Computed values

Ba4SrSn5O15 (P4/mmm) by r²SCAN => calculated E_g 1.6 eV
ZrSiO4 (I41/amd) by PBE0 => magnetization M 0.0 μB per atom
Sc2Si3 (Fdd2), (101) slab by r²SCAN => specific surface energy 1.3 J m-2
Ni2InGa (Pmm2), compare: mixture by PBEsol against the same mixture relaxed again => PBEsol decomposition energy ΔE_decomp (compound minus competing-phase mixture) 57 meV per atom
Ga2GeO5 (Pnnm) by r²SCAN => V/N 12 Å³/atom
CaMg2P2 (P-3m1) by r2SCANh => clamped-ion dielectric permittivity ε(∞) 6.71, lowest optical phonon frequency at Γ 169 cm-1, wavenumber of the highest vibrational mode at the Brillouin zone center with TO–LO splitting 405 cm-1
MgSn(BO3)2 (R-3) by HSE => calculated E_g 5.9 eV
chalcopyrite BeSiP2, temperature: 300 by Boltzmann equation in PET-MAD, on a structure that the potential relaxed and DFT didn't => mean phonon thermal conductivity κ_ph at room temperature from the Peierls-Boltzmann equation with a learned interatomic potential 127.00 W/(m·K), κ_L along the highest-κ_L direction (BTE, MLIP, 300 K) 130.22 W/(m·K), Boltzmann-transport lattice thermal conductivity κ_l along the poorest-conducting direction at room temperature from a machine-learned force field 120.56 W/(m·K), ratio of maximum to minimum directional lattice thermal conductivity at room temperature from the Boltzmann transport equation with a machine learning interatomic potential 1.08, average lattice thermal conductivity without isotope scattering at room temperature from the Boltzmann transport equation with a machine-learned interatomic potential 129.22 W/(m·K), phonon ⟨Γ/ω⟩ at room temperature (MLIP, BTE) 0.25 %
GeSi3 (Pna21), (101) slab by r²SCAN (remark: perhaps lowered by a distortion) => specific surface energy 1.5 J m-2
NaLiYScSeS3 (R-3m), (0001) slab by r²SCAN => specific surface energy 0.4 J m-2
TiNbB4 (P6/mmm) by r²SCAN => bulk modulus B 278 GPa
CsInSi7Te12 (P1), temperature: 300 by HSE => lattice thermal cond. κ_latt ∥ c (T = 300 K, HSE06, Boltzmann eq.) 0.17 W/(m·K)
Y2ZrBeB5 (P-6m2), spin-orbit: if heavy by r2SCAN with the coupling to phonons => electronic heat capacity coefficient calculated with r2SCAN, after any correction for spin-orbit interaction 10.22 mJ/(mol K²)
LaTiS3 (Pnma) by r²SCAN => mass per unit volume 4.62 g/cm³, signed distance to the hull of all other phases (positive above) 15 meV per atom, E_coh 5.56 eV per atom
HfP2O7 (P21/c) by HSEsol => V/N 14 Å³/atom
PtSeS (P3m1), temperature: 600, bands: hse06, doping: 20 by r2SCAN's bands fitted to HSE06's (with spin-orbit coupling) => E_g used (HSE06+SOC, < 0 for band overlap) 0.57 eV
Li2Ca6Sc4O11 (R-3m) by GGA-PBEsol => magnetization M 0.0 μB per atom
MgBe4Se5 (I-4) by r2SCAN+rVV10 => formation energy from the elements -1.0 eV per atom
Ta3Zn2GaC (Fd-3m) by r²SCAN => V/N 14 Å³/atom
CuPS (Pnma), (010) slab by r²SCAN => specific surface energy 0.6 J m-2
Bi2Nb3Te5 (I-43m), temperature: 600, bands: hse06, carriers: holes, doping: 19 by phonons at Γ and the response to a field (r2SCAN+rVV10) => total (electronic + ionic) dielectric constant passed to AMSET 27.8, effective polar phonon energy 19 meV
Mn2Fe3Ni3 (Pmm2) by r²SCAN => largest site-resolved magnetic moment 3.72 μB, magnetization 2.28 T, magnitude of the spin polarisation P at the Fermi energy 50 %, energy of the lowest non-ferromagnetic order relative to the ferromagnetic state 34 meV per magnetic atom
MgCdInAsSe2 (P63mc) by ensemble Monte Carlo (on r2SCAN's valleys corrected by HSE06) => electron velocity roll-off from the peak field E_p to 2E_p 27 %, maximum electron drift velocity 2.13 10⁷ cm/s, field strength at which the electron drift velocity rises to 90% of its maximum 14 kV/cm, MC-simulated electron mobility μ_n along the applied field 1800 cm²/(V s), field E_p at the maximum of the electron velocity-field characteristic 20 kV/cm, average energy per electron in an electric field of 100 kV/cm 1.159 eV
Hg2AsP3 (P21), temperature: 600, bands: hse06, carriers: holes, doping: 19 by AMSET without the carriers' screening of phonons (r2SCAN's bands fitted to HSE06's, with spin-orbit coupling) => hole mobility at 600 K (AMSET) 34 cm²/(V s), hole mobility μ_h at 600 K along the second-highest-mobility axis (AMSET) 28 cm²/(V s), Fröhlich scattering fraction for holes in the impurity-free crystal at 600 K 91 %, hole POP scattering rate at 600 K (undoped crystal) 85.6 per ps, μ_p from AMSET at 600 K and 10¹⁹ holes/cm³ 29 cm²/(V s), σ (p = 10¹⁹ cm⁻³, 600 K, AMSET) 46 S/cm